DFT results

A surface Si atom (bonded to H and 2 Si, and to Si of the adsorbate; 0.6 Å above the adsorbate-free surface's top heavy atom) beside reacted SiCl2 (inserted into a surface Si-Si bond) on Si(100)-(2×1), with one H on each dimer atom (coverage 0.85 per nm²) was studied in r2SCAN+rVV10 (remark: other products may be lower), where its interatomic distance between bonded Si and H atoms equals 1.49 Å, its shortest Si-Si bond distance equals 2.35 Å, its largest bonded Si–Si distance equals 2.39 Å and its length of the Si–Si bond to the adsorbate equals 2.25 Å.
A Si atom (in H8NSi3; bonded to 3 H and N; one of 2 alike) of the adsorbed product of the step O-H* + SiH3(NSi2H6) → O-SiH2(NSi2H6)* + H2 on amorphous SiO$_{2}$ with 4.1 OH groups/nm² (coverage 0.69 per nm²) was studied in r2SCAN+rVV10 (remark: one small patch, and a learned potential made the glass; the surface is metastable, as it has a lower form; the product may have lower forms), where its interatomic distance between bonded Si and H atoms equals 1.48 Å, its interatomic distance between bonded Si and N atoms equals 1.75 Å and its height above the topmost non-hydrogen atom of the adsorbate-free surface equals -0.7 Å.